Simulation summary

Compound  Space group  Functional  Formation energy [eV per atom]
orthorhombic Hg₆S₅Se  C222, orthorhombic  r²SCAN  -0.2
trigonal MgCdSnS₃  P3m1, trigonal  PET-OMat-S (machine-learned potential)  -0.7